β-indium monoselenide (P6₃/mmc), at a (0001) biaxial strain of -4.5% / PBE+D3(BJ) / lattice constant a: 3.852 Å / lattice constant c: 17.30 Å; vs experiment: unstrained InSe (P63/mmc): a = 4.005, c = 16.64 Å
γ-yttrium disilicate, zirconium on the yttrium site, doped with 25% zirconium / PBEsol / lattice constant a: 4.689 Å / lattice constant b: 10.73 Å / lattice constant c: 5.550 Å / mean distance from the doped site to its 6 nearest neighbours: 2.191 Å / change in volume per atom: -1.491 %
HfTi₃C₃N (R3m), niobium on the titanium site (site 2 of 3), 1-in-12 replacement / PBEsol / lattice constant a: 3.098 Å / lattice constant c: 30.09 Å / mean distance from the doped site to its 6 nearest neighbours: 2.197 Å / change in volume per atom: 0.675 %
TiPdSi₂ (Pmn2₁) / PBEsol / lattice constant a: 3.911 Å / lattice constant b: 5.726 Å / lattice constant c: 5.041 Å